Computed values

At the SevenNet-l3i5 (machine-learned potential) level, Cd₄SO₃ (space group P-43m, No. 215) shows a transverse elastic wave velocity in the polycrystal of 1.723 km/s and an elastic Debye temperature θ_D of 217.5 K.
At the PBE level, Ga₂Al₂AsP₃ (space group Fmm2, No. 42) shows a transverse elastic wave velocity in the polycrystal of 3.658 km/s and an elastic Debye temperature θ_D of 434.4 K.
At the SevenNet-0 (machine-learned potential) level, Ba₄TiFeTa₂O₁₂ (space group I4/mmm, No. 139) shows a transverse elastic wave velocity in the polycrystal of 3.106 km/s and an elastic Debye temperature θ_D of 426.7 K.
According to MACE-MPA-0 (machine-learned potential), Bi₂Sb₂SeSTe₄ (space group Cm, No. 8) has a transverse elastic wave velocity in the polycrystal of 1.259 km/s and an elastic Debye temperature θ_D of 128.7 K.
According to PBEsol, SnSiGe₂ (space group P-4m2, No. 115) has a transverse elastic wave velocity in the polycrystal of 2.880 km/s and an elastic Debye temperature θ_D of 326.6 K.
According to PBEsol, YSc₃InN₅ (space group Imm2, No. 44) has a transverse elastic wave velocity in the polycrystal of 4.817 km/s and an elastic Debye temperature θ_D of 691.4 K.
According to GFN1-xTB (tight binding), Ga₄P₂SbAs (space group I-4, No. 82) has a transverse elastic wave velocity in the polycrystal of 2.616 km/s and an elastic Debye temperature θ_D of 300.0 K.
At the MACE-MPA-0+D3(BJ) (machine-learned potential) level, Y₂Bi₃SbO₈Br₂ (space group I4mm, No. 107) shows a transverse elastic wave velocity in the polycrystal of 2.312 km/s and an elastic Debye temperature θ_D of 299.4 K.
According to PBE, MgZn₃O₄ (space group Pm-3m, No. 221) has a transverse elastic wave velocity in the polycrystal of 3.558 km/s and an elastic Debye temperature θ_D of 548.1 K.
According to MACE-MPA-0 (machine-learned potential), SrLaSn8 (space group Amm2) has a transverse elastic wave velocity in the polycrystal of 1.618 km/s and an elastic Debye temperature θ_D of 176.3 K.
At the MACE-MPA-0+D3(BJ) (machine-learned potential) level, SnGe₂S₂O₄ (space group P1, No. 1) shows a transverse elastic wave velocity in the polycrystal of 2.083 km/s and an elastic Debye temperature θ_D of 266.1 K.
According to PBEsol, SiC₇ (space group P-43m, No. 215) has a transverse elastic wave velocity in the polycrystal of 9.988 km/s and an elastic Debye temperature θ_D of 1721 K.
According to PET-MAD-S 1.6 (machine-learned potential), YTh₃ (space group Pm-3m, No. 221) has a transverse elastic wave velocity in the polycrystal of 1.509 km/s and an elastic Debye temperature θ_D of 157.6 K.
At the PBEsol level, Ga₄PAsSb₂ (space group Cm, No. 8) shows a transverse elastic wave velocity in the polycrystal of 2.687 km/s and an elastic Debye temperature θ_D of 304.8 K.
According to SevenNet-0 (machine-learned potential), Ti₂GeO₆ (space group C2, No. 5) has a transverse elastic wave velocity in the polycrystal of 2.497 km/s and an elastic Debye temperature θ_D of 309.1 K.
According to rigid-ion Morse (force field), Li₄Si₃GeO₁₀ (space group P1, No. 1) has a transverse elastic wave velocity in the polycrystal of 3.854 km/s and an elastic Debye temperature θ_D of 558.8 K.